Simulation summary

Within r2SCAN+D3(BJ)-ATM, NbNa2O3F [#107] (remark: doubtful: it includes the strain energy of another functional's geometry) is found to have a formation energy from the elements of -2.76 eV/atom.
Al5NbTi2 [#139] was studied in PET-OMAD-S (machine-learned potential), where its VRH shear modulus G equals 74.84 GPa, its modulus of elasticity (Hill average) equals 183.8 GPa, its elastic constant C11 equals 182.7 GPa, its elastic constant C12 equals 73.63 GPa, its elastic constant C13 equals 78.11 GPa and its elastic constant C33 equals 189.6 GPa.
Within LAK, Cu3Ir2 [#12] is found to have a density of states within about 0.4 eV of the Fermi energy of 0.612 states/eV per atom.
Within DFT-PBEsol, Cu2Lu [#227] (remark: doubtful: differences from other cells or methods may come from unequal k-meshes, smearings or other settings) is found to have an electron-phonon coupling strength λ of 0.901 and a mean free path of electrons at 300 K of 2.194 nm.